First-principles data

DFT (r2SCAN) predicts that Sn-119 Moessbauer spectrometry of SnPtPd2 in F-43m has a δ(Sn) relative to CaSnO3 or SnO2 of 1.35 mm/s and a quadrupole splitting ΔEQ of Sn of 0.00 mm/s.